Q: What does DD-RSH-CAM give for vanadium on the scandium site in orthorhombic Sc2Mo3O12 (remark: further charges may be stable)?
A: The E(2+/+) - E_VBM is 0.90 eV, the E_CBM - E(2+/+) is 6.49 eV, the E(+/0) - E_VBM is 3.07 eV, the E_CBM - E(+/0) is 4.32 eV, the E(0/−) - E_VBM is 6.56 eV and the E_CBM - E(0/−) is 0.83 eV.

Q: What does r2SCAN+rVV10 with HSE06 band edges give for a lithium interstitial in ScI3 [#148] (remark: further charges may be stable)?
A: The E(+/0) - E_VBM is 2.45 eV and the E_CBM - E(+/0) is 0.59 eV.

Q: What does r2SCAN with HSE06 band edges give for aluminum on the zinc site in spinel ZnGa2O4 [#227]?
A: The E(+/0) - E_VBM is 4.37 eV and the E_CBM - E(+/0) is 0.03 eV.

Task: estimate the DD-RSH-CAM result for fluorine on the sulfur site in ordered CdSe0.75S0.25 [#31].
Answer: E(+/0) - E_VBM 2.23 eV and E_CBM - E(+/0) 0.02 eV

Task: estimate the hybrid DFT (HSE06) result for the complex formed by magnesium on the aluminum site and nitrogen on the oxygen site in theta-Al2O3 (remark: Mg_Al–N_O(+3) has rearranged away from the named sites; the host may rearrange around Mg_Al–N_O(+3)).
Answer: E(3+/2+) - E_VBM 0.39 eV and E_CBM - E(3+/2+) 6.18 eV

Q: What does r2SCAN+rVV10 with HSE06 band edges give for magnesium on the yttrium site in YSbS3 [#11]?
A: The E(0/−) - E_VBM is 0.02 eV and the E_CBM - E(0/−) is 1.37 eV.

Q: What does DD-RSH-CAM give for substitutional boron in diamond cubic Si?
A: The E(0/−) - E_VBM is 0.05 eV and the E_CBM - E(0/−) is 1.03 eV.
Experiment gives Si (Fd-3m) a defect level above the valence band of 0.045 eV (for B, acceptor, -/0).

Q: What does DD-RSH-CAM give for Sb vacancy in InSbSe [Cm] (site 2a at 0.68 0 0.56)?
A: The E(+/0) - E_VBM is 0.29 eV, the E_CBM - E(+/0) is 1.48 eV, the E(0/−) - E_VBM is 1.10 eV and the E_CBM - E(0/−) is 0.67 eV.